Simulation summary

## ZnInGaO4 [R3m], W on In's site
HSE06 results
0–0 transition energy for hole capture starting from charge state +2: 1.91 eV
reorganization energy for hole capture by the q = +2 defect: 0.92 eV
mean phonon energy ħω for hole capture at q = +2: 73 meV
lower limit on the Huang–Rhys factor for hole capture by a center of charge +2: 12.5
classical barrier for nonradiative hole capture in charge state +2: 0.27 eV
luminescence peak if a centre of charge +2 captures a hole radiatively: 0.99 eV